| formula | system | functional | remark | result |
|---|---|---|---|---|
| fluorite CaF2 | Ni_Ca center | HSE06 | this charge state isn't settled | d_min(Ni–F), q = +3 1.77 Å; displacement of Ni from the lattice site in charge state +3 0.10 Å; d_min(Ni–F), q = +2 1.78 Å; displacement of Ni from the lattice site in charge state +2 0.00 Å; d_min(Ni–F), q = +1 2.10 Å; displacement of Ni from the lattice site in charge state +1 0.00 Å |
| alpha-AlF3 | Ni_Al center | DD-RSH-CAM | - | d_min(Ni–F), q = +1 1.72 Å; displacement of Ni from the lattice site in charge state +1 0.00 Å; d_min(Ni–F), q = 0 1.84 Å; displacement of Ni from the lattice site in charge state 0 0.00 Å; d_min(Ni–F), q = -1 1.93 Å; displacement of Ni from the lattice site in charge state -1 0.00 Å |
| rutile MgF2 | Ni_Mg center | HSE06 | this charge state isn't settled | d_min(Ni–F), q = +1 1.87 Å; displacement of Ni from the lattice site in charge state +1 0.00 Å; d_min(Ni–F), q = -1 2.05 Å; displacement of Ni from the lattice site in charge state -1 0.00 Å |